{"compound": "interfacial N dangling bond backed by three Ga, with F added, in Al2O3/Al0.25Ga0.75N(0001)", "system": "1.2 Å into the Al0.25Ga0.75N from interface 2, the N face, (000-1), of Al0.25Ga0.75N against Al2O3", "method": "r²SCAN", "remark": "one site in one model; the site was built around H, so may be tight; a lower structure may be missing; the passivant doesn't stay bonded at the defect; the defect moves or rebonds away from this site; its depth differs with its charge; not checked against measurements", "detachment energy of fluorine as a free atom, with the charge state staying at -1 [eV]": 3.23, "binding energy with respect to free atomic fluorine for a mid-gap Fermi level in Al0.25Ga0.75N (positive means favourable) [eV]": 3.27, "fluorine binding energy referenced to the isolated atom in the n-type limit (Fermi energy at the CBM of Al0.25Ga0.75N, positive if favorable) [eV]": 4.71}
{"compound": "surface step Cu(dmap)2* → Cu(CH3N(CH3)CH2CH(CH2)O)(dmap)* + H* on the Al-terminated θ-CuAl2(001) surface with a precoverage of 2.7 C2H5 per nm²", "system": "1.83 nm² cell, dmap: 1-dimethylamino-2-propoxide", "method": "harmonic transition-state theory on r²SCAN+rVV10//rev-vdW-DF2", "remark": "the same calculation in rev-vdW-DF2 missed its lab check on clean surfaces' barriers; the surface itself rearranges; an adsorbed state may be short-lived; may be too fast, as any rise to the separated fragments isn't counted", "decadic logarithm of the forward rate coefficient in s⁻¹ at 200 °C": -1.8, "decadic logarithm of the forward rate coefficient in s⁻¹ at 300 °C": 0.8, "decadic logarithm of the forward rate coefficient in s⁻¹ at 400 °C": 2.6}